{"compound": "NiBeGa2", "space_group": "P4mm", "method": "r2SCAN", "crystallographic density Dx [g/cm^3]": 6.78, "cohesive energy of the solid [eV atom⁻¹]": 3.56, "electronic density of states at the Fermi level N(EF) [per eV per atom]": 0.41}
{"compound": "TaOF3", "space_group": "I4/m", "method": "r²SCAN+rVV10", "crystallographic density Dx [g/cm^3]": 6.40, "energy above the convex hull of competing phases [meV/atom]": 121, "cohesive energy of the solid [eV atom⁻¹]": 6.09}
{"compound": "ordered PtSe0.5S0.5", "space_group": "P-4m2", "method": "r2SCAN", "crystallographic density Dx [g/cm^3]": 10.34, "energy above the convex hull of competing phases [meV/atom]": 23, "cohesive energy of the solid [eV atom⁻¹]": 4.66}
{"compound": "(CNCl)3(CCl4)", "space_group": "R3", "method": "r²SCAN+rVV10", "crystallographic density Dx [g/cm^3]": 1.54, "cohesive energy of the solid [eV atom⁻¹]": 3.77}
{"compound": "Ba2CrRuO6", "space_group": "Fm-3m", "method": "r²SCAN+U", "crystallographic density Dx [g/cm^3]": 6.90, "energy above the convex hull of competing phases [meV/atom]": 31}
{"compound": "KSn2As2", "space_group": "P63/mmc", "method": "r2SCAN", "crystallographic density Dx [g/cm^3]": 4.52, "cohesive energy of the solid [eV atom⁻¹]": 2.92, "electronic density of states at the Fermi level N(EF) [per eV per atom]": 0.288}
{"compound": "Ti2Ge3O10", "space_group": "Pmn21", "method": "r2SCAN", "crystallographic density Dx [g/cm^3]": 5.38, "energy above the convex hull of competing phases [meV/atom]": 11, "cohesive energy of the solid [eV atom⁻¹]": 5.70}
{"compound": "CoRuAl2", "space_group": "Fm-3m", "method": "r2SCAN", "crystallographic density Dx [g/cm^3]": 7.21, "energy above the convex hull of competing phases [meV/atom]": -12, "cohesive energy of the solid [eV atom⁻¹]": 5.19, "electronic density of states at the Fermi level N(EF) [per eV per atom]": 0.32}
{"compound": "YFeB4", "space_group": "Pbam", "method": "r2SCAN", "crystallographic density Dx [g/cm^3]": 5.43, "energy above the convex hull of competing phases [meV/atom]": -22, "cohesive energy of the solid [eV atom⁻¹]": 6.17, "electronic density of states at the Fermi level N(EF) [per eV per atom]": 0.21}
{"compound": "BaLuInBr6", "space_group": "P-31c", "method": "PBE", "crystallographic density Dx [g/cm^3]": 4.21, "energy above the convex hull of competing phases [meV/atom]": 36, "cohesive energy of the solid [eV atom⁻¹]": 3.54}
{"compound": "BiCd2VO6", "space_group": "Cmc21", "method": "r²SCAN+rVV10", "crystallographic density Dx [g/cm^3]": 6.97, "energy above the convex hull of competing phases [meV/atom]": -4, "cohesive energy of the solid [eV atom⁻¹]": 4.57}
{"compound": "Sc2Ir", "space_group": "Fddd", "method": "PBE", "crystallographic density Dx [g/cm^3]": 7.70, "energy above the convex hull of competing phases [meV/atom]": 29, "cohesive energy of the solid [eV atom⁻¹]": 5.94, "electronic density of states at the Fermi level N(EF) [per eV per atom]": 1.09}
{"compound": "wurtz-kesterite Ag2ZnSiS4", "experiment": "density 4.366 g/cm³ (monoclinic, calculated from X-ray cell)", "method": "r2SCAN", "crystallographic density Dx [g/cm^3]": 4.36, "energy above the convex hull of competing phases [meV/atom]": -16}
{"compound": "SrCoCl4", "space_group": "I41/a", "method": "r²SCAN+U", "crystallographic density Dx [g/cm^3]": 3.13, "energy above the convex hull of competing phases [meV/atom]": 16}
{"compound": "Cs2LaLuO4", "space_group": "P-3m1", "method": "r²SCAN+rVV10", "crystallographic density Dx [g/cm^3]": 6.97, "energy above the convex hull of competing phases [meV/atom]": 44, "cohesive energy of the solid [eV atom⁻¹]": 5.57}
{"compound": "Hf7Zr2Se", "space_group": "P-6m2", "method": "r2SCAN", "crystallographic density Dx [g/cm^3]": 11.30, "energy above the convex hull of competing phases [meV/atom]": 65, "cohesive energy of the solid [eV atom⁻¹]": 6.10, "electronic density of states at the Fermi level N(EF) [per eV per atom]": 0.56}
{"compound": "Sr4CrOsTc2O12", "space_group": "P-1", "method": "r2SCAN", "crystallographic density Dx [g/cm^3]": 6.72, "energy above the convex hull of competing phases [meV/atom]": 7, "cohesive energy of the solid [eV atom⁻¹]": 5.69}
{"compound": "SbSeI", "space_group": "Pnma", "experiment": "density 5.88 g/cm³ (298 K, X-ray)", "method": "PBE", "crystallographic density Dx [g/cm^3]": 5.00, "energy above the convex hull of competing phases [meV/atom]": 8, "cohesive energy of the solid [eV atom⁻¹]": 2.53}
{"compound": "Ba2PbTeO6", "space_group": "C2/m", "method": "r2SCAN", "crystallographic density Dx [g/cm^3]": 7.21, "energy above the convex hull of competing phases [meV/atom]": -17, "cohesive energy of the solid [eV atom⁻¹]": 4.73}
{"compound": "Ba3Ho2O6", "space_group": "Cmcm", "method": "HSE06", "crystallographic density Dx [g/cm^3]": 7.17, "energy above the convex hull of competing phases [meV/atom]": 99}
{"compound": "Li2Eu2H5F", "space_group": "P4/mmm", "method": "r2SCAN", "crystallographic density Dx [g/cm^3]": 5.39, "energy above the convex hull of competing phases [meV/atom]": 42, "cohesive energy of the solid [eV atom⁻¹]": 3.11, "electronic density of states at the Fermi level N(EF) [per eV per atom]": 0.03}
{"compound": "Sc2WB6", "space_group": "R-3m", "method": "PBE", "crystallographic density Dx [g/cm^3]": 6.73, "cohesive energy of the solid [eV atom⁻¹]": 6.83, "electronic density of states at the Fermi level N(EF) [per eV per atom]": 0.09}
{"compound": "OsIr3Be4", "space_group": "Cmmm", "method": "PBE", "crystallographic density Dx [g/cm^3]": 15.17, "energy above the convex hull of competing phases [meV/atom]": 53, "cohesive energy of the solid [eV atom⁻¹]": 6.08, "electronic density of states at the Fermi level N(EF) [per eV per atom]": 0.58}
{"compound": "TiOCl", "space_group": "Pmmn", "experiment": "density 3.14 g/cm³ (FeOCl type, 293 K, pycnometry)", "method": "r²SCAN+U+rVV10", "crystallographic density Dx [g/cm^3]": 3.21, "energy above the convex hull of competing phases [meV/atom]": -58}
{"compound": "LiLaS2", "space_group": "R-3m", "method": "r²SCAN+rVV10", "crystallographic density Dx [g/cm^3]": 3.81, "energy above the convex hull of competing phases [meV/atom]": 66, "cohesive energy of the solid [eV atom⁻¹]": 5.09}
{"compound": "PtGaAl", "space_group": "F-43m", "method": "PBEsol", "crystallographic density Dx [g/cm^3]": 9.42, "electronic density of states at the Fermi level N(EF) [per eV per atom]": 0.38}
{"compound": "LaI3", "space_group": "Cmcm", "experiment": "density 5.6 g/cm³ (orthorhombic, 298 K), cohesive energy 3.67 eV per atom (heats of formation)", "method": "r²SCAN+rVV10", "crystallographic density Dx [g/cm^3]": 5.52, "energy above the convex hull of competing phases [meV/atom]": -187, "cohesive energy of the solid [eV atom⁻¹]": 3.92}
{"compound": "Co2As2O7", "space_group": "Cm", "method": "r²SCAN+U", "crystallographic density Dx [g/cm^3]": 4.82, "energy above the convex hull of competing phases [meV/atom]": 17}
{"compound": "BaIrGe3", "space_group": "I4mm", "method": "PBE", "crystallographic density Dx [g/cm^3]": 8.36, "energy above the convex hull of competing phases [meV/atom]": -46, "cohesive energy of the solid [eV atom⁻¹]": 4.62, "electronic density of states at the Fermi level N(EF) [per eV per atom]": 0.36}
{"compound": "CsAlMo2O8", "space_group": "P-3", "method": "r2SCAN", "crystallographic density Dx [g/cm^3]": 3.75, "cohesive energy of the solid [eV atom⁻¹]": 5.64}
{"compound": "UIrSi", "space_group": "Pnma", "method": "r2SCAN", "crystallographic density Dx [g/cm^3]": 13.83, "electronic density of states at the Fermi level N(EF) [per eV per atom]": 0.47}
{"compound": "CsRh2As2", "space_group": "I4/mmm", "method": "r2SCAN", "crystallographic density Dx [g/cm^3]": 6.76, "energy above the convex hull of competing phases [meV/atom]": -142, "cohesive energy of the solid [eV atom⁻¹]": 4.19, "electronic density of states at the Fermi level N(EF) [per eV per atom]": 0.29}